formula; case; method; remark; result
*CH3CH(CH3)OH → *CH3CH(CH3)O + *H on PF3*-precovered Ru(0001), 2.9 PF3* nm⁻²; in-plane cell area 1.02 nm²; harmonic transition-state theory on RPBE//rev-vdW-DF2; may be too fast, as any rise to the separated fragments isn't counted; "log10 of the forward rate coefficient in s⁻¹ at 200 °C 4.5; log10 of the forward rate coefficient in s⁻¹ at 300 °C 5.9; log10 of the forward rate coefficient in s⁻¹ at 400 °C 6.9"
the reaction N2H4* → NH2NH* + H* on Rh(111) precovered with 3.0 PF3 per nm²; 1.01 nm² cell; harmonic transition-state theory on rev-vdW-DF2; this method missed its lab check on clean surfaces' barriers; "log10 of the forward rate coefficient in s⁻¹ at 200 °C 4.8; log10 of the forward rate coefficient in s⁻¹ at 300 °C 6.2; log10 of the forward rate coefficient in s⁻¹ at 400 °C 7.2; log10 of the reverse rate constant in s⁻¹ at 300 °C, per site at unit coverages 3.1"
the reaction HCOOH* → COOH* + H* on Mo(321) precovered with 2.7 CH2CHCH2 per nm²; 1.11 nm² cell; harmonic transition-state theory on RPBE//rev-vdW-DF2; the barrier may be too high, as the path starts above the reactants' lowest state; "log10 of the forward rate coefficient in s⁻¹ at 200 °C 8.8; log10 of the forward rate coefficient in s⁻¹ at 300 °C 9.6; log10 of the forward rate coefficient in s⁻¹ at 400 °C 10.1; log10 of the reverse rate constant in s⁻¹ at 300 °C, per site at unit coverages 2.9"
CCH2CCHCHCC* dissociation into CCHCHCC* and CH2C* on Ir(100); -; harmonic transition-state theory on r²SCAN+rVV10//rev-vdW-DF2; "the same calculation in rev-vdW-DF2 missed its lab check on barriers; the barrier may be too low, as DFT didn't follow the whole path"; "log10 of the forward rate coefficient in s⁻¹ at 200 °C 1.4; log10 of the forward rate coefficient in s⁻¹ at 300 °C 3.6; log10 of the forward rate coefficient in s⁻¹ at 400 °C 5.2; log10 of the reverse rate constant in s⁻¹ at 300 °C, per site at unit coverages 3.9"